r2SCAN+rVV10 predicts that a surface Mo atom (bonded to 10 Mo, and to Cl and Al of the adsorbate; 0.1 Å above the adsorbate-free surface's top heavy atom; one of 2 alike) beside reacted AlCl3 (split into AlCl (on Mo) and 2 × Cl (on Mo)) on bare (110)-oriented molybdenum surface (coverage 0.89 × 10¹⁴ cm⁻²) (remark: other products may be lower) has a d_min(Mo–Mo) of 2.67 Å, a longest Mo–Mo bond of 3.23 Å, a r(Mo_surf–Cl_ads) of 2.56 Å and a r(Mo_surf–Al_ads) of 2.65 Å.